Computed values

When Mn4Si7 (P-4c2) (+1.6% uniaxial strain along [001], other dimensions held) is calculated with AM05, the hole mass (harmonic mean over directions) is 1.953 m_e.

We ran DFT-r2SCAN on GaAl4As2Sb3 (I-4m2) (-1.5% biaxial strain in the (001) plane) and found that its hole mass (harmonic mean over directions) is 0.202 m_e, its energy relative to the unstrained cell is 3.841 meV/atom and its mean in-plane stress, positive in tension is -1.544 GPa.

We ran DFT-r2SCAN on Hg2Be3S4Se (I-4m2) and found that its hole mass (harmonic mean over directions) is 0.387 m_e, its shear modulus (Hill average) is 34.91 GPa, its Young's modulus (Hill average) is 90.96 GPa, its elastic constant C11 is 129.2 GPa and its elastic constant C12 is 32.75 GPa.

We ran MS2 on SrBa2Te3 (P-3m1) (on the lattice of SrPb2Te3) and found that its hole mass (harmonic mean over directions) is 0.343 m_e.

We ran M06-SX on Cs2NaFeBr6 (Fm-3m) (remark: not the ground state; doubtful) and found that its hole mass (harmonic mean over directions) is 1.183 m_e.

We ran DFT-PBEsol on AgNCO (R3m) (on the lattice of NaNCO) and found that its hole mass (harmonic mean over directions) is 1.181 m_e.

We ran DFT-PBEsol on K2CeAg2S4 (C2/m) (-3% uniaxial strain along [001]) (remark: doubtful) and found that its hole mass (harmonic mean over directions) is 1.025 m_e.

When InAlB2N4 (I-42m) is calculated with TASK (remark: doubtful), the hole mass (harmonic mean over directions) is 0.632 m_e.